- bare Co(0001), ordered monolayer of the phosphonic acid C18H39O3P (R-PO(OH)2 → RPO3* + H2, R = octadecyl), 3.81 molecules per nm², 1 per cell: rev-vdW-DF2 (remark: this kind of calculation missed its lab check) monolayer thickness (from the uncoated surface's top atom to the molecules', not counting H) 19.0 Å
- (111) face of bare iridium, ordered monolayer of the carboxylic acid C12H24O3 (R-COOH → RCOO* + ½ H2, R = 11-hydroxyundecyl), molecular coverage 3.93 nm⁻², 1 per periodic cell: rev-vdW-DF2 (remark: this kind of calculation missed its lab check) monolayer thickness (from the uncoated surface's top atom to the molecules', not counting H) 12.6 Å
- (110) face of bare tantalum, ordered monolayer of the alkyne C20H38 (R-C≡CH → RCC* + ½ H2, R = octadecyl), molecular coverage 5.21 nm⁻², 2 per periodic cell: rev-vdW-DF2 (remark: this kind of calculation missed its lab check) monolayer thickness (from the uncoated surface's top atom to the molecules', not counting H) 23.0 Å
- bare MgO(100), ordered monolayer of the amine C12H27N (R-NH2 → RNH2*, R = dodecyl), 3.25 molecules per nm², 2 per cell: rev-vdW-DF2 (remark: this kind of calculation missed its lab check) monolayer thickness (from the uncoated surface's top atom to the molecules', not counting H) 10.8 Å
- bare Pt(111), ordered monolayer of the thiol C11H25NS (R-SH → RS* + ½ H2, R = 11-aminoundecyl), 5 molecules per nm², 1 per cell: rev-vdW-DF2 (remark: this kind of calculation missed its lab check) monolayer thickness (from the uncoated surface's top atom to the molecules', not counting H) 14.9 Å
- bare rutile SnO2(110), ordered monolayer of the phosphonic acid C12H27O3P (R-PO(OH)2 → RPO3H* + H*, R = dodecyl, H* on a surface anion), molecular coverage 2.33 nm⁻², 1 per periodic cell: rev-vdW-DF2 (remark: this kind of calculation missed its lab check; sensitive to the slab's thickness; protons moved, so the layer isn't quite the equation's product) monolayer thickness (from the uncoated surface's top atom to the molecules', not counting H) 8.2 Å
- bare CoSi2(111), ending in a Si-Co-Si trilayer, ordered monolayer of the thiol C8H18S (R-SH → RS* + ½ H2, R = octyl), molecular coverage 3.28 nm⁻², 2 per periodic cell: rev-vdW-DF2 (remark: this kind of calculation missed its lab check) monolayer thickness (from the uncoated surface's top atom to the molecules', not counting H) 7.6 Å
- bare RuAl(110), ordered monolayer of the phosphonic acid C7H9O3P (R-PO(OH)2 → RPO3H* + ½ H2, R = benzyl), 3.99 molecules per nm², 2 per cell: rev-vdW-DF2 (remark: this kind of calculation missed its lab check; r2SCAN+rVV10's magnetism here may be an artefact) monolayer thickness (from the uncoated surface's top atom to the molecules', not counting H) 7.9 Å
- diamond(111):H at full coverage (one H per topmost C atom), ordered monolayer of the alkene C10H20 (C-H* + R-CH=CH2 → C-CH2CH2R*, R = octyl), molecular coverage 4.56 nm⁻², 1 per periodic cell: rev-vdW-DF2 (remark: this kind of calculation missed its lab check) monolayer thickness (from the uncoated surface's top atom to the molecules', not counting H) 10.8 Å
- uncoated TiN(100) substrate, ordered monolayer of the thiol C7H8S (R-SH → RS* + ½ H2, R = benzyl), molecular coverage 4.48 nm⁻², 2 per periodic cell: rev-vdW-DF2 (remark: this kind of calculation missed its lab check) monolayer thickness (from the uncoated surface's top atom to the molecules', not counting H) 7.1 Å
- (111) face of bare rhodium, ordered monolayer of the phosphonic acid C10H6F17O3P (R-PO(OH)2 → RPO3H* + ½ H2, R = 1H,1H,2H,2H-perfluorodecyl), molecular coverage 2.68 nm⁻², 1 per periodic cell: rev-vdW-DF2 (remark: this kind of calculation missed its lab check) monolayer thickness (from the uncoated surface's top atom to the molecules', not counting H) 13.0 Å
- (111) face of bare aluminum, ordered monolayer of the thiol C10H5F17S (R-SH → RS* + ½ H2, R = 1H,1H,2H,2H-perfluorodecyl), molecular coverage 2.42 nm⁻², 1 per periodic cell: rev-vdW-DF2 (remark: this kind of calculation missed its lab check) monolayer thickness (from the uncoated surface's top atom to the molecules', not counting H) 10.9 Å
- bare rutile GeO2(110), ordered monolayer of the sulfonic acid C6H6O3S (R-SO3H → RSO3* + H*, R = phenyl, H* on a surface anion), molecular coverage 3.74 nm⁻², 2 per periodic cell: rev-vdW-DF2 (remark: this kind of calculation missed its lab check; sensitive to the slab's thickness) monolayer thickness (from the uncoated surface's top atom to the molecules', not counting H) 5.4 Å
- (111) face of bare palladium, ordered monolayer of the amine C6H7N (R-NH2 → RNH2*, R = phenyl), molecular coverage 5.09 nm⁻², 2 per periodic cell: rev-vdW-DF2 (remark: this kind of calculation missed its lab check; r2SCAN+rVV10's magnetism here may be an artefact; not every molecule is bonded to the surface; without spin, though the layer may be magnetic) monolayer thickness (from the uncoated surface's top atom to the molecules', not counting H) 6.0 Å
- (0001) face of bare titanium, ordered monolayer of the amine C4H11N (R-NH2 → RNH2*, R = butyl), molecular coverage 4.49 nm⁻², 1 per periodic cell: rev-vdW-DF2 (remark: this kind of calculation missed its lab check; r2SCAN+rVV10's magnetism here may be an artefact; without spin, though the layer may be magnetic) monolayer thickness (from the uncoated surface's top atom to the molecules', not counting H) 7.1 Å
- (110) face of bare tungsten, ordered monolayer of the carboxylic acid C8H8O2 (R-COOH → RCOO* + ½ H2, R = benzyl), molecular coverage 3.54 nm⁻², 1 per periodic cell: rev-vdW-DF2 (remark: this kind of calculation missed its lab check) monolayer thickness (from the uncoated surface's top atom to the molecules', not counting H) 6.5 Å
- bare W2N(001) crystallizing in the tetragonal β-Mo2N type, ordered monolayer of the phosphonic acid C12H27O3P (R-PO(OH)2 → RPO3H* + ½ H2, R = dodecyl), molecular coverage 3.64 nm⁻², 2 per periodic cell: rev-vdW-DF2 (remark: this kind of calculation missed its lab check) monolayer thickness (from the uncoated surface's top atom to the molecules', not counting H) 12.7 Å
- 4H-SiC(0001) surface with 1 ML OH (one per outermost Si atom), ordered monolayer of the silanetriol C4H12O3Si (O-H* + R-Si(OH)3 → O-Si(OH)2R* + H2O, R = butyl), molecular coverage 4.88 nm⁻², 2 per periodic cell: rev-vdW-DF2 (remark: this kind of calculation missed its lab check; on the hexagonally stacked one of this polytype's two terraces; the silanes aren't cross-linked) monolayer thickness (from the uncoated surface's top atom to the molecules', not counting H) 6.8 Å
- pristine (101) face of TiO2 in the anatase structure, ordered monolayer of the carboxylic acid C7H5F9O2 (R-COOH → RCOO* + H*, R = 1H,1H,2H,2H-perfluorohexyl, H* on a surface anion), molecular coverage 2.07 nm⁻², 2 per periodic cell: rev-vdW-DF2 (remark: this kind of calculation missed its lab check) monolayer thickness (from the uncoated surface's top atom to the molecules', not counting H) 6.0 Å
- uncoated NiAl(110) substrate, ordered monolayer of the amine C10H6F17N (R-NH2 → RNH2*, R = 1H,1H,2H,2H-perfluorodecyl), molecular coverage 2.47 nm⁻², 2 per periodic cell: rev-vdW-DF2 (remark: this kind of calculation missed its lab check) monolayer thickness (from the uncoated surface's top atom to the molecules', not counting H) 11.2 Å
- (110) face of bare niobium, ordered monolayer of the thiol C4H10S (R-SH → RS* + ½ H2, R = butyl), molecular coverage 3.72 nm⁻², 2 per periodic cell: rev-vdW-DF2 (remark: this kind of calculation missed its lab check) monolayer thickness (from the uncoated surface's top atom to the molecules', not counting H) 5.9 Å
- (0001) face of bare rhenium, ordered monolayer of the thiol C10H5F17S (R-SH → RS* + ½ H2, R = 1H,1H,2H,2H-perfluorodecyl), molecular coverage 3.81 nm⁻², 1 per periodic cell: rev-vdW-DF2 (remark: this kind of calculation missed its lab check) monolayer thickness (from the uncoated surface's top atom to the molecules', not counting H) 14.8 Å
- bare Au(111), ordered monolayer of the phosphonic acid C6H2F5O3P (R-PO(OH)2 → RPO3H* + ½ H2, R = pentafluorophenyl), 3.43 molecules per nm², 2 per cell: rev-vdW-DF2 (remark: this kind of calculation missed its lab check; without the herringbone reconstruction) monolayer thickness (from the uncoated surface's top atom to the molecules', not counting H) 8.5 Å
- bare wurtzite ZnO(10-10), ordered monolayer of the carboxylic acid C12H24O3 (R-COOH → RCOO* + H*, R = 11-hydroxyundecyl, H* on a surface anion), molecular coverage 3.98 nm⁻², 2 per periodic cell: rev-vdW-DF2 (remark: this kind of calculation missed its lab check) monolayer thickness (from the uncoated surface's top atom to the molecules', not counting H) 12.1 Å